First-principles data

Q: What does RPBE//rev-vdW-DF2 give for *CH3C(O)CHCHCHCH → *CH3C(O)CHCCHCH + *H over Ir(111) (remark: not checked against measurements)?
A: The ΔE_r (each adsorbed species calculated separately) is -0.28 eV.

Task: estimate the optB88-vdW//rev-vdW-DF2 result for the reaction SiH2CH3* → SiHCH3* + H* on Si-terminated TiSi(210) (axes b < c < a) (remark: not checked against measurements).
Answer: ΔE_r (each adsorbed species calculated separately) 0.15 eV

Task: estimate the optB88-vdW//rev-vdW-DF2 result for *BF2 → *BF + *F on Mo(321) predosed with boron to 23.4 atoms nm⁻² (A = 1.11 nm²) (remark: not checked against measurements; the surface itself rearranges; the layer rearranges into a lower form than its reference; the layer has a lower arrangement that the search missed).
Answer: ΔE_r (each adsorbed species calculated separately) 0.07 eV

Task: estimate the r2SCAN+rVV10//rev-vdW-DF2 result for the CCCCC* fragmentation step giving CCC* + C2* on a RhAl(110) slab with an Al/Rh mixed termination (remark: not checked against measurements).
Answer: ΔE_r (each adsorbed species calculated separately) 0.21 eV

Q: What does r2SCAN+rVV10 give for the reaction aniline → NHPh* + H* (by N-H scission, opening one of the surface's Si-O bonds) on dried a-SiO2 substrate with strained Si exposed at the surface and free OH at 1.4 groups/nm² (supercell area of 1.45 nm²) (remark: not checked against measurements; one patch of a glass that a learned potential made; the slab has a lower form)?
A: The E(adsorbed products) − E(separated reactants) is -1.99 eV.

Task: estimate the rev-vdW-DF2//r2SCAN+rVV10 result for the reaction Mg(C5H5)2(g) + H* → MgC5H5* + C5H6(g) (exchange with a surface group; the molecule's C atom bonds to the surface group's H atom, and the rest of the molecule stays on the surface) at a surface Al atom on AlN(0001) with adsorbed H (θ(H) = 3/4, in-plane cell area 1.00 nm²) (remark: not checked against measurements; other bonds change too; the product isn't quite the equation's).
Answer: E_rxn (separated products vs. separated reactants) 0.90 eV and energy cost of desorbing the gaseous product from the surface 3.34 eV

Q: What does HSE06-D3(BJ)//r2SCAN+rVV10 give for the reaction O-H* + SiMe2Cl2 → O-SiMe2Cl* + HCl (SiMe2Cl2 = dichlorodimethylsilane) on amorphous Al2O3 with 7.2 OH per nm² (1.11 nm² cell) (remark: not checked against measurements; one patch of a glass that a learned potential made; the slab has a lower form)?
A: The reaction energy including product desorption, relative to the separated reactants is -0.66 eV.

Q: What does optB88-vdW//rev-vdW-DF2 give for the conversion of adsorbed CH2NC(CH3)NC and adsorbed oxygen into adsorbed CHNC(CH3)NC and adsorbed OH on Ru(10-15) (remark: not checked against measurements)?
A: The ΔE_r (each adsorbed species calculated separately) is 0.31 eV.

Q: What does RPBE//rev-vdW-DF2 give for Cl transfer from adsorbed SiClN(C(CH3)(NCH(CH3)2))(CH(CH3)2) to the Ni/Si-terminated NiSi(111) surface (forming SiN(C(CH3)(NCH(CH3)2))(CH(CH3)2)* and Cl*) (remark: not checked against measurements; the surface itself rearranges)?
A: The ΔE_r (each adsorbed species calculated separately) is -1.18 eV.

Q: What does r2SCAN+rVV10//rev-vdW-DF2 give for the reaction AlH(CH3)2* → AlH(CH3)* + CH3* on Al-terminated RuAl(100) (remark: this method puts whole depositions too far uphill)?
A: The ΔE_r (each adsorbed species calculated separately) is 0.72 eV.

Q: What does r2SCAN+rVV10 give for the reaction [C6H6N]* + MoCl5 → Cl* + [C6H6N]MoCl4 at a full inhibitor layer of aniline (bound by aniline + OH* → C6H6N* + H2O; 4.2 per nm²) on a-HfO2 with a surface OH coverage of 6.7 per nm² (supercell area of 1.19 nm²) (remark: not checked against measurements; one patch of a glass that a learned potential made; the separated products may be too high)?
A: The reaction energy including product desorption, relative to the separated reactants is -1.03 eV.

Q: What does r2SCAN+rVV10//rev-vdW-DF2 give for the reaction Al(CH3CH(CH2)CH3)2(CH3)* → Al(CH3CH(CH2)CH3)(CH3)* + CH3CH(CH2)CH3* on Al-terminated Al3Ti(110) (remark: this method puts whole depositions too far uphill)?
A: The ΔE_r (each adsorbed species calculated separately) is -0.28 eV.

Task: estimate the rev-vdW-DF2//r2SCAN+rVV10 result for the reaction HfCp(NMe2)3 → C11H22HfN3* + H* (by C-H scission; HfCp(NMe2)3 = (cyclopentadienyl)tris(dimethylamido)hafnium) at a full inhibitor layer of butanal (bound by butanal → C4H7O* + ½ H2; 4.0 per nm²) on bare (110) face of tungsten (supercell area of 1.48 nm²) (remark: not checked against measurements; a product has no bond to the surface, and might desorb).
Answer: E(adsorbed products) − E(separated reactants) 0.09 eV

Task: estimate the optB88-vdW//rev-vdW-DF2 result for the dissociation of adsorbed SiCl3OH into adsorbed SiCl3 and OH on the Si-terminated (112) surface of tetragonal WSi2 (remark: not checked against measurements).
Answer: ΔE_r (each adsorbed species calculated separately) -1.13 eV

Task: estimate the ωB97M-V//r2SCAN+rVV10 result for the ligand transfer F* + SiCl2(CH3)2 → Cl* + SiFCl(CH3)2, which hands Cl to a top Ga atom (originally bonded to 5 F) on GaF3(01-12) at its fivefold site (2.01 nm² cell) (remark: not checked against measurements; the ligand ends on another atom).
Answer: reaction energy at infinite separation of both reactants and products -0.72 eV and desorption energy of the gaseous reaction product 0.92 eV

Task: estimate the r2SCAN+rVV10//rev-vdW-DF2 result for SiIOC(CH3)(CHC(CH3)(O))* → SiOC(CH3)(CHC(CH3)(O))* + I* on Si-terminated CoSi2(111) (remark: not checked against measurements).
Answer: ΔE_r (each adsorbed species calculated separately) -0.03 eV